DFT results

Task: estimate the rMS-RPBEl result for a neutral missing Ba atom in BBaNaO$_3$ in #12 (calculated in a cell of 48 atoms).
Answer: total spin magnetic moment of the cell 2 μ_B and largest atomic spin magnetic moment 0.174 μ_B